crystal  system  functional  remark  result
reaction Ru(Me-amd)2(CO)2* + H* → Ru(Me-amd)(CO)2* + HMe-amd* on Ru(0001) precovered with 10.1 H per nm²  1.59 nm² cell, HMe-amd: N,N'-dimethylacetamidine, Me-amd: N,N'-dimethylacetamidinate  harmonic transition-state theory on rev-vdW-DF2  this method missed its lab check on clean surfaces' barriers; the search may have missed a lower arrangement of the layer; the barrier may be too low, as DFT didn't follow the whole path; DFT didn't follow the whole path; may be too fast, as any rise to the separated fragments isn't counted  log10 of the forward rate coefficient in s⁻¹ per surface site at 200 °C, for unit coverages of the reactants 3.4; log10 of the forward rate coefficient in s⁻¹ per surface site at 300 °C, for unit coverages of the reactants 5.0; log10 of the forward rate coefficient in s⁻¹ per surface site at 400 °C, for unit coverages of the reactants 6.2
Al(CH3)2ClF(ads) → Al(CH3)ClF(ads) + CH3(ads) on mixed-terminated (Al/Ir) IrAl(110)  -  harmonic transition-state theory on RPBE//rev-vdW-DF2  the saddle has no imaginary mode on a rigid slab; the barrier may be too low, as DFT didn't follow the whole path  log₁₀ of the forward rate constant k_f (s⁻¹) at 200 °C 12.8; log₁₀ of the forward rate constant k_f (s⁻¹) at 300 °C 12.7; log₁₀ of the forward rate constant k_f (s⁻¹) at 400 °C 12.7; log10 k_b (s⁻¹ per site, unit coverages) at 300 °C 4.0